{"compound": "NbSi6Ta2", "space_group": "C222", "method": "PET-MAD-S 1.6 (machine-learned potential)", "shear modulus (VRH average) [GPa]": 139.8, "E_VRH [GPa]": 326.3}